Task: estimate the r2SCAN result for B on Si's site next to Mg on Si's site in 4H-SiC in P63mc (on the quasi-cubic site of Si and the quasi-cubic site of Si, net spin 3 μB at charge 0 and 2 μB at charge -1, in a metastable form at charge -1) (remark: the spin is unsure; such barriers missed their lab check, and real ones can be far lower).
Answer: Marcus activation energy for hole capture by the defect in charge state -1 0.05 eV